{"compound": "K2FrF3", "space_group": "#164", "method": "DFT-HSE06", "remark": "doubtful", "direction-averaged hole mass m_h (harmonic mean) [m₀]": 5.774}
{"compound": "ScTaN2O", "space_group": "Pmc21", "method": "DFT-PBEsol", "low-frequency dielectric constant": 33.4}
{"compound": "AlCu3Ba2", "space_group": "#8", "method": "DFT-PBEsol", "density of states N(E) averaged over approximately E_F ± 0.2 eV [states/eV per atom]": 0.680, "directionally averaged bare plasma frequency [eV]": 3.229, "directionally averaged resistivity–mean free path product [10⁻¹⁶ Ω m²]": 19.79}
{"compound": "InGa2N2As", "space_group": "Imm2", "system": "+1.5% biaxial strain in the (001) plane", "method": "MACE-MPA-0 (machine-learned potential)", "remark": "doubtful: it relaxed to a cell whose proportions differ from the given one's by over 8%", "lowest zone-centre optic mode frequency (negative when imaginary) [cm-1]": 63.94}
{"compound": "Ge5Si3C6", "space_group": "#8", "method": "DFT-HSE06", "calculated band gap [eV]": 0.00}
{"compound": "WLiRbO4", "space_group": "#82", "method": "DFT-PBEsol", "Voigt–Reuss–Hill shear modulus [GPa]": 10.79, "Young's modulus E in the Hill approximation [GPa]": 27.62, "C11 [GPa]": 49.55, "C12 [GPa]": 13.41, "C13 [GPa]": 13.04}
{"compound": "TaZrCo4Si4", "space_group": "#65", "method": "PET-OMat-S (machine-learned potential)", "bulk modulus [GPa]": 188}
{"compound": "Zn2CaPBr3", "space_group": "#6", "method": "PET-OMAD-S+D3(BJ) (machine-learned potential)", "ΔH_f [eV per atom]": -1.08}